Simulation summary

HSE06 predicts that rhombohedral Ba₃Re₂O₉ (space group No. 166) has a theoretical bandgap energy of 0.96 eV. r²SCAN gives an orthorhombic YMgCu₄(100) slab (space group No. 65) a WF of 3.66 eV. r2SCAN+U gives CsFeO2 (space group Pnma) a mean atomic volume of 18.9 Å³/atom. r2SCAN+rVV10 gives monoclinic Cs₇KTl₄Mn₄Br₁₂Cl₁₂ (space group No. 5) a maximum local moment m_max of 4.26 μB, a μ0M of 0.00 T and an energetic preference for ferromagnetism over the lowest-lying alternative ordering of -37 meV per magnetic atom. r²SCAN gives rhombohedral Mn₃Ni₂Be₂₀Al₅ (space group No. 160) a density of 3.48 g/cc, an energy above the convex hull of competing phases of 45 meV/atom, a cohesion energy of 3.97 eV atom⁻¹ and a N(EF) of 0.25 per eV per atom. r²SCAN gives rhombohedral GaHf₂O₄ (space group No. 166) an enthalpy of formation of -2.88 eV atom⁻¹. r²SCAN predicts that orthorhombic PdO₂ (space group No. 60) has an enthalpy of formation of -0.43 eV atom⁻¹. r²SCAN predicts that Co4Sn5 (space group Fmmm) has a magnetization M of 0.00 μ_B/atom. r²SCAN gives monoclinic Sr₂IrSiSe₆ (space group No. 4) a mean atomic volume of 26.6 Å³/atom. r²SCAN predicts that triclinic BaFeTe₃ (space group No. 1) has a magnetization M of 0.01 μ_B/atom. r2SCAN+rVV10 gives MgZn2O2(CO3) (space group Cm) (no spin) a density of 4.38 g/cc and a cohesion energy of 4.87 eV atom⁻¹. r2SCAN+U predicts that cubic ZnFe₅O₈ (space group No. 216) has an enthalpy of formation of -1.67 eV atom⁻¹. r2SCAN+rVV10 gives rhombohedral Bi₆WO₁₂ (space group No. 148) a mean atomic volume of 15.2 Å³/atom. r2SCAN+rVV10 predicts that Zn2SnSiN4 (space group P42/nnm) has an enthalpy of formation of -0.33 eV atom⁻¹. derived from the RPA on formation and cohesion (on r2SCAN's orbitals) gives cubic LaAlO3 (space group Pm-3m) a RPA-calculated energy of formation per atom of oxygen of -6.05 eV. PET-OMat, harmonic, on a structure that the potential relaxed and DFT didn't gives monoclinic YC (space group No. 12) a lowest Γ-point optical phonon frequency from a machine-learned potential (negative if imaginary) of 58 1/cm, a maximum phonon frequency at Γ from a machine-learned interatomic potential (no NAC) of 1420 1/cm, a lowest phonon frequency at cell-doubling wavevectors from a machine-learning potential (negative if imaginary) of 35 1/cm, a MLIP minimum phonon frequency ω_min (negative if imaginary, otherwise 0) of 0 1/cm, a maximum phonon frequency (machine-learning potential) of 1420 1/cm and a MLIP-predicted mean phonon wavenumber of 301 1/cm.